First-principles data

Ba<sub>4</sub>ICl<sub>7</sub> (space group Pm) by LDA => average distance between Cl and its 12 nearest neighbours 3.469 Å, average distance between I and its 12 nearest neighbours 3.596 Å